Simulation summary

Q: What does GGA-PBEsol give for La3RhAl3Ge2 (P31m)?
A: The density of states within about 0.4 eV of the Fermi energy is 0.452 states/eV per atom.

Q: What does r²SCAN give for a neutral Sr vacancy defect (VSr) (8-fold site) in Sr4HfO6 (R-3c) (44-atom simulation cell)?
A: The average outward relaxation of the first-neighbor shell around the defect is 0.191 Å and the largest displacement of a host atom is 0.448 Å.

Task: estimate the r²SCAN+SOC result for a neutral Se vacancy defect (VSe) (next to 3 Cd and 1 Pb) in PbCd3Se3Te (Pmm2) (32-atom host supercell, chemical potentials taken from the elemental phases) (remark: doubtful: it includes the strain energy of another functional's geometry).
Answer: E_f 2.7 eV

Task: estimate the HSE result for neutral Ge on the Zn site (GeZn) (4-fold site) in Sr2Zn3Ga4Ge (P-4m2) (30-atom host supercell, chemical potentials taken from the elemental phases) (remark: doubtful: it includes the strain energy of another functional's geometry).
Answer: E_f 0.0 eV

Task: estimate the r²SCAN+rVV10 result for the (100) surface of CoPt2Cu4 (Immm) (6.7 Å film).
Answer: net magnetization 0.3 μB/atom

Task: estimate the r²SCAN result for Si-site Ga (GaSi) in Ca2GeSiN4 (I-4) (1 out of 4).
Answer: unit-cell edge length a 5.386 Å, c-axis lattice parameter 7.041 Å, avg. dopant–NN distance (4 neighbors) 1.927 Å and ΔV_atom/V_atom 1.459 %

Q: What does r²SCAN+rVV10 give for CuTa2O6 (P-1) (remark: not the ground state)?
A: The largest atomic spin magnetic moment is 0.705 Bohr magnetons.

Task: estimate the GGA-PBEsol result for the (100) surface of MgCd2S2Se (Imm2) (4.1 Å film).
Answer: ionization potential 6.0 eV